Li3As [Fm-3m], neutral As vacancy, 64-atom cell; r²SCAN (remark: doubtful); net magnetic moment of the simulation cell (spin only) 0.277 μ_B; maximum local spin moment 0.004 μ_B
Al$_2$TeS, atomically thin sheet; HSEsol (remark: doubtful); E$_{vac}$ − E$_{CBM}$ 3.7 eV
monoclinic Mg$_3$ZnCd$_2$Te$_6$ [Cm], (0 1 0) surface plane, film thickness 6.8 Å; HSE06@PBE; E$_{vac}$ − E$_{VBM}$ 5.9 eV
HfWN2 [P-6m2], (11-20) surface, 5.8 Å film; r²SCAN; surface energy per unit area 2.7 J m⁻²
tetragonal diplatinum silicide; r2SCAN+D3(BJ)-ATM; near-Fermi-level density of states (DOS, window half-width ≈ 0.4 eV) 0.260 states/eV per atom
trigonal PdNiSeTe [P3m1], (11$\bar{2}$0) surface plane, film thickness 7.9 Å; DFT-LDA; vacuum work function 5.0 eV
scheelite-type rubidium pertechnetate, (0 0 1) surface plane, film thickness 6.5 Å; GGA-PBE; surface energy per unit area 0.2 J m⁻²
tetragonal Bi$_2$O$_2$Se (bismuth oxyselenide) [I4/mmm], (1 0 0) surface plane, film thickness 3.9 Å; GGA-PBEsol; calculated E$_g$ (direct) 1.522 eV
cubic SrTe$_2$ [Pa$\bar{3}$], (0 0 1) surface plane, film thickness 7.9 Å; HSE06@PBE; calculated energy band gap 2.4 eV
monoclinic Sn$_2$STe$_2$Se [P2/m]; PBE+D3(BJ); near-Fermi-level density of states (DOS, window half-width ≈ 0.4 eV) 0.348 states/eV per atom
trigonal In$_4$TeSe$_2$S [P3m1], neutral Te antisite on the Se site (site 1 of 2), cell size N$_{atoms}$ = 32; HSE06@PBE; calculated largest eigenvalue gap in the neighborhood of the Fermi level 0.886 eV; calculated occupied-unoccupied gap 0.886 eV
MgCd3O4 [Pm-3m]; MACE-MPA-0 (machine-learned potential); E$_{form}$ -1.5 eV/atom
Bi2InSbS2Te4 [Pm], sheet, 2 layers; HSE06@PBE; calculated energy band gap 0.9 eV
monoclinic Ti$_3$Cr$_2$N$_5$ [C2/m]; LAK; spin polarisation in the vicinity of the Fermi level -13.30 %; maximum local spin moment 2.505 μ_B
orthorhombic InBr (indium monobromide) [Cmcm]; rev-vdW-DF2; m$_e$* 0.22 m_0
Pd (palladium), (0 0 1) surface plane, film thickness 5.9 Å; GGA-PBE; near-Fermi-level density of states (DOS, window half-width ≈ 0.2 eV) 2.258 states/eV per atom